Crystal  Case  Functional  Remark  Length of the shortest silicon–nickel bond [Å]  Distance from Si to its farthest bonded Ni neighbor [Å]  d_Si-Si [Å]  Substrate–adsorbate bond distance d(Si–S) [Å]
bare, unpassivated NiSi(010) (space group No. 62, Pnma setting, b shortest)  surface Si atom (bonded to 4 Ni and Si, and to S of the adsorbate; level with the adsorbate-free surface's top heavy atom) beside intact adsorbed COS, at a coverage of 0.89/nm²  r2SCAN+rVV10  the thin slab distorts; the surface is metastable, as it has a lower form  2.24  2.38  2.58  2.33